Computed values

Ta2NbCN2 in P3m1, no. 156 by SevenNet-l3i5 (machine-learned potential) => isotropic shear modulus μ (Hill approximation) 159.4 GPa, aggregate Young's modulus Y (VRH) 411.0 GPa, single-crystal elastic constant C11 526.8 GPa, single-crystal elastic constant C12 223.3 GPa, single-crystal elastic constant C13 182.0 GPa, single-crystal elastic constant C33 716.7 GPa